{"compound": "Si(100)-(2×1), with one H on each dimer atom", "system": "etch step (*O)(*Si)(*SiH)SiH + HCl(g) → (*O)(*Si)SiHCl + *SiH2 (HCl breaking the Si-Si dimer bond; O inserted in one of its back bonds), 1.18 nm² cell", "method": "transition-state theory on ωB97M-V//r2SCAN+rVV10", "remark": "r2SCAN+rVV10 missed its lab check on barriers", "log10 of the gas-surface reaction rate per open site in s⁻¹ at 1 Torr and 25 °C, gas phase as the initial state": -20.9, "log10 of the gas-surface reaction rate per open site in s⁻¹ at 1 Torr and 250 °C, gas phase as the initial state": -10.5, "log10 of the gas-surface reaction rate per open site in s⁻¹ at 1 Torr and 600 °C, gas phase as the initial state": -4.9, "log10 of the surface reaction rate constant in s⁻¹ at 25 °C, from the adsorbed state": -15.8, "log10 of the surface reaction rate constant in s⁻¹ at 250 °C, from the adsorbed state": -3.6, "log10 of the surface reaction rate constant in s⁻¹ at 600 °C, from the adsorbed state": 2.9}